Computed values

crystal; functional; d_min(C–Ru), adsorbate C to surface Ru [Å]; d_min(H–Ru), adsorbate H to surface Ru [Å]; maximum C–H bond distance in the adsorbate [Å]; max. C-C bond length (adsorbate) [Å]
CH₂C(CH)CH₂ on Ru(101̄5); rev-vdW-DF2; 2.10; 1.78; 1.25; 1.49